Computed values

Compound; Space group; Case; Method; Remark; Result
Mo₅Si₃(110)-Si surface carrying an atomic Br adlayer; -; simulation cell of 1.01 nm² in the surface plane; rev-vdW-DF2; "not checked against measurements; the surface itself rearranges"; average formation energy per adsorbate at a coverage of 9.9 nm⁻², relative to gas-phase Br₂ -1.28 eV
tetragonal vanadium trialuminide (1 0 1) surface; I4/mmm; outer planes as cut: Al/V/Al/Al at depths of 0.0/0.9/1.7/2.6 Å, axes: 3.8 × 3.8 × 8.3 Å; RPBE//rev-vdW-DF2; not checked against measurements; surface formation energy (at mid-range chemical potentials) 2.06 J/m²
amorphous InGaZnO4 of low density (4.75 g/cm³); -; O atom (bonded to 1 In, 1 Ga and 2 Zn at 1.86 to 2.34 Å), defect-free, quenched sample 8; LAK on r2SCAN geometries; "such values missed their lab check; a learned potential made the glass"; ¹⁷O C_Q 2.66 MHz
wurtzite GaN with Gd on 33.3% of the cation sites; -; (0001) film at -3% biaxial strain, one quasi-random Ga32Gd16N48 cell, single domain; DFT (r2SCAN); not checked against measurements; "piezoelectric stress coefficient e33 0.63 C/m2; piezoelectric stress coefficient e31 -0.77 C/m2; piezoelectric stress coefficient e15 -0.68 C/m2; e31,f piezoelectric coefficient of a substrate-clamped film -1.05 C/m2"
monoanion [PdCl₃(H₂O)]⁻ in water solution; -; square-planar coordination, spin singlet; ωB97M-V/SMD//B3LYP-D4 with 12 explicit outer waters; -; total IAO charge on the outer water molecules -0.07 e
Si(100)-(2×1) with 0.5 ML OH and 0.5 ML H (one of each on every dimer, OH all on one side of the row); -; loss peak (mostly the O-H stretch of OH bonded to Si) in the infrared difference spectrum (after less before, reacting groups only, field normal to the surface, 20 cm-1 line width) of the step O-H* + SiMe3(NMe2) → O-SiMe3* + HNMe2, lateral cell size 1.2 nm²; r2SCAN+rVV10; "not checked against measurements; this method's intensities are noisy on Si and Ge, and weak ones by twofold or more; the product may have lower forms"; IIR lost per cell (one line of equal height) 17 km/mol
amorphous HfO₂ surface with OH at an areal density of 6.7 nm⁻²; -; "surface Hf atom (bonded to 6 O, and to O of the adsorbate; 3.2 Å below the adsorbate-free surface's top heavy atom) beside intact adsorbed AlMe2(OiPr), surface coverage 0.84 nm⁻²"; PBEsol ΔSCF on r2SCAN+rVV10 geometries; "its lab check passed, but had no case like this; one small patch, and a learned potential made the glass; less sure for a transition metal in a compound"; Hf 4f7/2 core-level shift with respect to the substrate line 0.29 eV
the transition state of the gas-phase reaction Si(OCH3)3(CH2CH2CH3) + Si(OH)(OSiH3)3 → Si(OCH3)2(CH2CH2CH3)(OSi(OSiH3)3) + CH3OH; -; "singlet path; second reactant: a molecular model of a lone silanol; surface modeled: silica"; ωB97X-D3(BJ); -; "H-O distance (forming bond) 1.14 angstrom; Mayer bond order of the incipient H···O bond 0.54"
gas-phase dissociative electron attachment e⁻ + TaCl4(OSiMe3) → TaCl3(OSiMe3)⁻ + Cl; -; -; PBE0-D3(BJ)//ωB97X-D3(BJ); not checked against measurements; thermochemical onset at 0 K 2.54 eV
gaseous bis(1-dimethylamino-2-methyl-2-propoxo)nickel (Ni(dmamp)2); -; "C atom (bonded to 3 H and N; one of 4 alike), isolated molecule"; r2SCAN ΔSCF on r2SCAN+rVV10 geometries; its lab check passed, but lacked some of these elements; "C 1s photoelectron peak position on a vacuum-referenced binding-energy scale calibrated with one experimental line 291.01 eV; C 1s chemical shift referenced to the carbon atom bonded to 4 H in the free CH₄ molecule 0.17 eV; C 1s binding-energy shift excluding final-state relaxation, relative to C coordinated to 4 H in gaseous CH₄ 1.13 eV; final-state contribution to the C 1s core-level shift relative to C bonded to 4 H in gas-phase CH₄ -0.96 eV"
p(2×2) asymmetric-dimer phase of clean Si₀.₅Ge₀.₅(100); -; "Si atom (in C3H9Si; bonded to 3 C, and to Ge of the surface) of reacted SiMe3Cl (split into C3H9Si (on Ge) and Cl (on Si)), surface coverage 0.82 nm⁻²"; PBEsol ΔSCF on r2SCAN+rVV10 geometries; "not checked against measurements; one random arrangement of the alloy; other products may be lower"; ΔBE(Si 2p3/2) vs. Si bonded to 3 C and 1 Cl in Me3SiCl(g) -2.13 eV
polar orthorhombic (Pca21) ZrO2 with Zn on 3.12% of the cation sites and compensating vacancies on 1.56% of the O sites; -; stress-free, one quasi-random Zr31ZnO63 cell; r2SCAN+rVV10; -; "effective coordination number of Zn 5.0; mean bond length around Zn 2.085 angstrom; effective coordination number of Zr 6.7; mean bond length around Zr 2.142 angstrom; effective coordination number of O 3.4; mean bond length around O 2.140 angstrom"
Cu2As; P4/nmm; r2SCAN structure; LAK; -; "ballistic conductance per unit area across the (001) plane 0.590 ×10¹⁵ S/m²; ballistic conductance per unit area across the (100) plane 0.769 ×10¹⁵ S/m²; ballistic conductance per unit area across the (110) plane 0.765 ×10¹⁵ S/m²; ballistic conductance per unit area across the (101) plane 0.714 ×10¹⁵ S/m²; ballistic conductance per unit area across the (111) plane 0.737 ×10¹⁵ S/m²"
splitting of Al(C₂H₅)₂Cl* into Al(C₂H₅)Cl* + C₂H₅* on the mixed aluminum/cobalt-terminated CoAl(110) surface; -; -; rev-vdW-DF2; this method missed its lab check; "forward barrier Ea,fwd, referenced to the adsorbed reactant 0.01 eV; apparent activation energy relative to the gas-phase reactant -1.76 eV"
the reaction CH3NH2* → CH2NH2* + H* on Hf/N-terminated HfN(100); -; -; r2SCAN+rVV10//rev-vdW-DF2; "the same calculation in rev-vdW-DF2 missed its lab check; the program warned about an electronic state"; "forward barrier Ea,fwd, referenced to the adsorbed reactant 1.38 eV; apparent activation energy relative to the gas-phase reactant 0.04 eV"
clean Ru(0001); -; "reaction Ta(NMe2)5 → Ta(NMe2)4* + NMe2* (Ta(NMe2)5 = pentakis(dimethylamido)tantalum) at a full inhibitor layer of (dimethylamino)trimethylsilane (bound by SiMe3(NMe2) → SiC5H14N* + ½ H2; 1.9 per nm²), lateral cell area: 1.57 nm²"; rev-vdW-DF2//r2SCAN+rVV10; "not checked against measurements; the inhibitors move aside, over an unknown barrier"; "apparent barrier (transition state vs. separated reactants) 2.17 eV; activation barrier from the adsorbed state 2.71 eV; shift of the transition-state energy by the inhibitor, inhibited less uninhibited surface, each at its best site 3.77 eV"
gaseous aniline; -; N atom (bonded to 2 H and C), isolated, in vacuum; HSE06 ΔSCF on r2SCAN+rVV10 geometries; -; "N 1s photoelectron peak position on a vacuum-referenced binding-energy scale calibrated with one experimental line 405.28 eV; N 1s chemical shift referenced to the nitrogen atom bonded to 3 H in the free NH₃ molecule -0.24 eV"
[Sn(C₆H₆O₇)(OH)₂(H₂O)₂] in water; -; "octahedral, singlet, ligand bound by 1 alcohol O and 1 carboxyl O, protonated at carboxyl O ×2; ligand, in any protonation state: citrate"; B3LYP-D4/C-PCM with 12 explicit outer waters; -; "mean bond length from Sn to the ligand's alcohol O 2.063 Å; mean coordination bond length ⟨Sn–O(carboxyl)⟩ 2.118 angstrom; average Sn–O distance to the hydroxo ligands 2.024 angstrom; average Sn–OH₂ bond length 2.149 angstrom; count of donated hydrogen bonds to outer-sphere water 6; H-bond count with outer waters (solute as acceptor) 5"
HCl on Si-terminated C54 TiSi₂(111) with 7.3 preadsorbed Cl atoms per nm²; -; simulation cell of 1.36 nm² in the surface plane; optB88-vdW//rev-vdW-DF2; "the same calculation in rev-vdW-DF2 missed its lab check on clean surfaces; the surface itself rearranges; the layer rearranges into a lower form than its reference; the layer has a lower arrangement that the search missed; may include a further rebuilding of the surface"; "E_ads (negative if bound) -0.29 eV; change in adsorption energy relative to the clean surface (positive = weaker binding) -0.04 eV"
gas-phase reaction Al(CH3CH(CH3)O)(CH3)2 + SiH(OSiH3)3 → Al(Si(OSiH3)3)(CH3CH(CH3)O)(CH3) + CH4; -; "second reactant: a molecular model of a hydride; surface modeled: silica"; transition-state theory with Eckart tunneling on r2SCAN-D4//ωB97X-D3(BJ); "not checked against measurements; another of the model's groups binds in the highest saddle, which may lie too low"; "common logarithm of the high-pressure limiting rate coefficient in cm³ molecule⁻¹ s⁻¹ at 100 °C -33.9; common logarithm of the high-pressure limiting rate coefficient in cm³ molecule⁻¹ s⁻¹ at 200 °C -30.3; common logarithm of the high-pressure limiting rate coefficient in cm³ molecule⁻¹ s⁻¹ at 300 °C -27.9; common logarithm of the high-pressure limiting rate coefficient in cm³ molecule⁻¹ s⁻¹ at 400 °C -26.2"
clean Cu(100); -; ordered monolayer of the phosphonic acid C18H39O3P (R-PO(OH)2 → RPO3* + H2, R = octadecyl), surface density 4.51 molecules per nm², 2 in each cell; rev-vdW-DF2; "this kind of calculation missed its lab check; such changes were mostly too negative"; work-function modification Δϕ due to the coating -0.04 eV
bare Ir(111); -; "C atom (bonded to H, N and C, and to Ir of the surface; one of 2 alike) of intact adsorbed pyridine, coverage 0.98 per nm²"; PBEsol ΔSCF on r2SCAN+rVV10 geometries; not checked against measurements; core-level C 1s binding-energy shift (relative to C bonded to H, N and C in gaseous pyridine, after adding the adsorbate-free surface's work function) -0.81 eV
Li single atom + 2 V_S (adjacent, both top layer) in free-standing 1H-MoS₂ monolayer; -; -; rev-vdW-DF2 on r2SCAN+rVV10 geometries; the same calculation in r2SCAN+rVV10 missed its lab check; "Eb at the lowest-energy site, relative to the free atom (positive = bound) 2.62 eV; ETS − E_free atom for penetration through the sheet 1.95 eV; relative energy of the deepest site (zero: adatom on pristine sheet) -0.89 eV; transition-state energy of through-layer migration, adatom on the pristine layer as reference 3.67 eV"
aqueous cleavage of the Si-Si bond of Si(BH3⁻)(SiH3)(OH)-SiH3 (a cluster model of silicon with boron) by OH⁻; -; extra explicit waters: 3, etchant: 1 M, mechanism: associative; PBE0-D3(BJ)/SMD//B3LYP-D4; "this method missed its lab check; continuum solvation is poor at so high a charge"; "Gibbs energy change ΔG for forming the prereaction complex from the separated reactants at 25 °C 8.3 kJ mol⁻¹; ΔG‡(TS1) vs. separated reactants (Si–O formation, 25 °C) 80.9 kJ mol⁻¹; G(first intermediate, adduct) − G(separated reactants) at 25 °C 72.2 kJ mol⁻¹; Gibbs free energy of the second intermediate (bond cleaved, new group on the central atom) relative to the separated reactants at 25 °C 23.5 kJ mol⁻¹; Gibbs free energy change at 25 °C from the isolated reactants to the third transition state (transfer of hydrogen) 26.6 kJ mol⁻¹; G_rel of the product complex (25 °C, reference: infinitely separated reactants) -51.7 kJ mol⁻¹"
pair of neutral O and Os atoms in vacuum; -; lowest electronic state found, relative to the separated-atom limit; scalar-relativistic r2SCAN; "not checked against measurements; lacks spin-orbit coupling, which matters here"; "interaction energy ΔE_int at 0.8 Å 145.6 eV; interaction energy ΔE_int at 0.9 Å 80.06 eV; interaction energy ΔE_int at 1 Å 42.83 eV; interaction energy ΔE_int at 1.1 Å 21.03 eV; interaction energy ΔE_int at 1.2 Å 8.207 eV; interaction energy ΔE_int at 1.3 Å 0.883 eV"
gas-phase ion-pair formation e⁻ + Mo(NtBu)2(NH2)2 → Mo(NtBu)(NH2)2⁻ + NtBu⁺ (rearranged) + e⁻; -; -; r2SCAN-D4//ωB97X-D3(BJ); not checked against measurements; thermochemical onset at 0 K 10.17 eV
cleavage of the AlH–CF₃ bond in gas-phase AlH(CF₃); -; -; ωB97M-V//ωB97X-D3(BJ); not checked against measurements; dissociation energy at 0 K 1.81 eV
one Ir atom on free-standing monolayer GaS with one S vacancy in the upper face; -; -; rev-vdW-DF2 on r2SCAN+rVV10 geometries; the same calculation in r2SCAN+rVV10 missed its lab check; "Eb at the lowest-energy site, relative to the free atom (positive = bound) 7.61 eV; relative energy of the deepest site (zero: adatom on pristine sheet) -3.96 eV"
amorphous ternary oxide containing indium and gallium in a mole ratio of 2 to 1; -; O atom (bonded to 2 In and 1 Ga at 1.86 to 2.14 Å) (the lower in coupling of 2 such), defect-free, melt-quenched sample 2; HSE06 on r2SCAN geometries; "such values missed their lab check; a learned potential made the glass"; ¹⁷O C_Q 3.14 MHz
gas-phase dissociative electron attachment e⁻ + BH2(SiMe3) → BH2 + SiMe3⁻; -; -; PBE0-D3(BJ)//ωB97X-D3(BJ); not checked against measurements; thermochemical onset at 0 K 2.87 eV
gaseous Zn(Me-amd); -; name: (N,N'-dimethylacetamidinato)zinc; r2SCAN-D4//ωB97X-D3(BJ); not checked against measurements; "vertical ionization energy 6.88 eV; adiabatic ionisation energy 6.66 eV; electron affinity at the fixed neutral geometry 0.56 eV; adiabatic EA (anion rearranges during geometry optimization) 1.27 eV; vertical photodetachment energy of the anion in its rearranged form 2.37 eV"
AlN with dual cation substitution by Mg (25%) and Ta (12.5%) in the layered-hexagonal (h-BN-type) phase, layers held planar; -; on a wurtzite-phase (0001) template at +2% epitaxial strain, single quasirandom Al₃₀Mg₁₂Ta₆N₄₈ supercell; DFT (r2SCAN); not checked against measurements; energy referenced to the wurtzite film 113.2 meV per formula unit